Computed values

WC run on hexagonal LiPd in P-6m2 finished: formation energy = -0.42 eV per atom
HSE06@PBE run on orthorhombic YAlO3 finished: calculated smallest direct gap = 7.700 eV